r²SCAN run on Ga-Zn-O in the amorphous phase (Ga:Zn at. ratio 2:1), Ga atom (bonded to 5 O; 3.64 Å from the defect) at interstitial H (charge -1; as H on metal; nearest metals Ga at 1.6 Å, Zn at 2.1 Å, Zn at 2.8 Å, Ga at 2.9 Å and Zn at 3.5 Å) (remark: such values missed their lab check; a learned potential made the glass; usually not the lowest form at this charge; includes a lasting rearrangement of the glass) finished: quadrupole coupling C_Q of ⁷¹Ga = 24.8 MHz, field-gradient asymmetry η = 0.07
LAK on r²SCAN geometries run on In-Ga-O in the amorphous phase (In:Ga at. ratio 2:1), Ga atom (bonded to 5 O; 3.75 Å from the defect) at interstitial H (charge -1; as H on metal; nearest metals Ga at 1.7 Å, In at 1.9 Å, In at 2.9 Å, In at 3.2 Å and Ga at 3.6 Å) (remark: such values missed their lab check; a learned potential made the glass; usually not the lowest form at this charge; the sign means little, as η is near 1) finished: quadrupole coupling C_Q of ⁷¹Ga = 13.6 MHz
HSE06 on r²SCAN geometries run on amorphous InGaZnO_x (In/Ga/Zn molar ratio 1/3/2), Ga atom (bonded to 6 O; to 5 O without the defect; 2.44 Å from the defect) at interstitial H (charge -1; as a hydroxyl; nearest metals Zn at 2.4 Å, Ga at 2.4 Å, In at 2.7 Å, Zn at 2.8 Å and Zn at 2.8 Å) (remark: such values missed their lab check; a learned potential made the glass; metals trap two of the electrons, and in HSE06 such forms are almost never as stable as charge +1; the sign means little, as η is near 1) finished: quadrupole coupling C_Q of ⁷¹Ga = 15.9 MHz
HSE06 on r²SCAN geometries run on amorphous InGaZnO_x (In/Ga/Zn molar ratio 3/1/1), Ga atom (bonded to 4 O and 1 H; to 4 O without the defect; 1.79 Å from the defect) at interstitial H (charge -1; as H on metal; nearest metals Zn at 1.6 Å, Ga at 1.8 Å, In at 3.1 Å, In at 3.3 Å and In at 3.3 Å) (remark: such values missed their lab check; a learned potential made the glass; usually not the lowest form at this charge) finished: quadrupole coupling C_Q of ⁷¹Ga = 16.0 MHz
r²SCAN run on amorphous InGaZnO_x (In/Ga/Zn molar ratio 2/1/3), Ga atom (bonded to 4 O; 2.90 Å from the defect) at an O vacancy holding two H (charge +2; as one H on metal and a hydroxyl; the missing O was bonded to 3 In and 1 Zn; nearest metals In at 2.1 Å, In at 2.1 Å, Zn at 2.5 Å, In at 2.6 Å and Zn at 3.2 Å) (remark: such values missed their lab check; a learned potential made the glass) finished: quadrupole coupling C_Q of ⁷¹Ga = 15.9 MHz, field-gradient asymmetry η = 0.76
r²SCAN run on Ga-Zn-O in the amorphous phase (Ga:Zn at. ratio 1:1), Ga atom (bonded to 4 O; to 5 O without the defect; 3.58 Å from the defect) at an O vacancy holding one H (charge +1; as H on metal; the missing O was bonded to 1 Ga and 3 Zn; nearest metals Zn at 1.7 Å, Zn at 2.0 Å, Ga at 2.1 Å, Zn at 2.9 Å and Ga at 3.4 Å) (remark: such values missed their lab check; a learned potential made the glass) finished: quadrupole coupling C_Q of ⁷¹Ga = -21.5 MHz, field-gradient asymmetry η = 0.86
LAK on r²SCAN geometries run on Ga-Zn-O in the amorphous phase (Ga:Zn at. ratio 5:1), Ga atom (bonded to 5 O at 1.82 to 2.31 Å), non-defective cell, melt-quench realization 4 (remark: such values missed their lab check; a learned potential made the glass) finished: quadrupole coupling C_Q of ⁷¹Ga = 23.8 MHz
r²SCAN with semicore states run on amorphous InGaZnO_x (In/Ga/Zn molar ratio 10/1/1), Ga atom (bonded to 4 O at 1.85 to 1.91 Å), non-defective cell, melt-quench realization 6 (remark: such values missed their lab check; a learned potential made the glass) finished: quadrupole coupling C_Q of ⁷¹Ga = 19.7 MHz
LAK on r²SCAN geometries run on In-Ga-O in the amorphous phase (In:Ga at. ratio 1:2), Ga atom (bonded to 4 O at 1.81 to 1.87 Å), non-defective cell, melt-quench realization 7 (remark: such values missed their lab check; a learned potential made the glass) finished: quadrupole coupling C_Q of ⁷¹Ga = -15.1 MHz
LAK on r²SCAN geometries run on amorphous InGaZnO_x (In/Ga/Zn molar ratio 2/3/1), Ga atom (bonded to 4 O at 1.84 to 1.87 Å), non-defective cell, melt-quench realization 4 (remark: such values missed their lab check; a learned potential made the glass) finished: quadrupole coupling C_Q of ⁷¹Ga = 7.9 MHz
r²SCAN run on In-Ga-O in the amorphous phase (In:Ga at. ratio 1:5), Ga atom (bonded to 5 O; 2.81 Å from the defect) at an O vacancy holding one H (charge -1; as H on metal; the missing O was bonded to 4 Ga; nearest metals Ga at 1.4 Å, Ga at 1.8 Å, Ga at 2.3 Å, Ga at 2.5 Å and Ga at 3.3 Å) (remark: such values missed their lab check; a learned potential made the glass; it may ionize in a larger cell; metals trap two of the electrons, and in HSE06 such forms are almost never as stable as charge +1; the sign means little, as η is near 1) finished: quadrupole coupling C_Q of ⁷¹Ga = -27.7 MHz, field-gradient asymmetry η = 0.97
HSE06 on r²SCAN geometries run on amorphous In-Ga-Zn oxide (In:Ga:Zn = 1:4:1), Ga atom (bonded to 4 O; 2.70 Å from the defect) at an O vacancy holding one H (charge -1; as H on metal; the missing O was bonded to 2 Ga and 1 Zn; nearest metals Ga at 1.3 Å, Ga at 1.7 Å, Zn at 2.1 Å, Ga at 3.0 Å and Ga at 3.5 Å) (remark: such values missed their lab check; a learned potential made the glass; metals trap two of the electrons, and in HSE06 such forms are almost never as stable as charge +1; the sign means little, as η is near 1) finished: quadrupole coupling C_Q of ⁷¹Ga = 16.3 MHz
r²SCAN run on amorphous Ga2O3, Ga atom (bonded to 4 O; 3.77 Å from the defect) at an O vacancy (charge +2; the missing O was bonded to 2 Ga; nearest metals Ga at 2.5 Å, Ga at 2.9 Å, Ga at 3.2 Å, Ga at 3.4 Å and Ga at 3.6 Å) (remark: such values missed their lab check; a learned potential made the glass; includes a lasting rearrangement of the glass) finished: quadrupole coupling C_Q of ⁷¹Ga = -17.9 MHz, field-gradient asymmetry η = 0.25
r²SCAN with semicore states run on Ga-Zn-O in the amorphous phase (Ga:Zn at. ratio 1:5), Ga atom (bonded to 5 O at 1.85 to 2.21 Å), non-defective cell, melt-quench realization 6 (remark: such values missed their lab check; a learned potential made the glass) finished: quadrupole coupling C_Q of ⁷¹Ga = 15.6 MHz
LAK on r²SCAN geometries run on In-Ga-O in the amorphous phase (In:Ga at. ratio 3:1), Ga atom (bonded to 4 O; 3.68 Å from the defect) at interstitial H (charge -1; as a hydroxyl; nearest metals Ga at 2.7 Å, Ga at 2.7 Å, In at 2.8 Å, In at 2.8 Å and Ga at 3.2 Å) (remark: such values missed their lab check; a learned potential made the glass; metals trap two of the electrons, and in HSE06 such forms are almost never as stable as charge +1; includes a lasting rearrangement of the glass) finished: quadrupole coupling C_Q of ⁷¹Ga = 23.9 MHz
HSE06 on r²SCAN geometries run on amorphous InGaZnO_x (In/Ga/Zn molar ratio 3/1/2), Ga atom (with a share of the trapped electrons; neighbours O at 1.92, 1.94 and 2.05 Å; nearest metal In at 2.87 Å; 2.45 Å from the defect) at interstitial H (charge -1; as a hydroxyl; nearest metals Ga at 2.4 Å, Ga at 2.5 Å, In at 2.6 Å, In at 2.7 Å and Zn at 3.2 Å) (remark: such values missed their lab check; a learned potential made the glass; it may ionize in a larger cell; metals trap two of the electrons, and in HSE06 such forms are almost never as stable as charge +1) finished: quadrupole coupling C_Q of ⁷¹Ga = 14.9 MHz, field-gradient asymmetry η = 0.11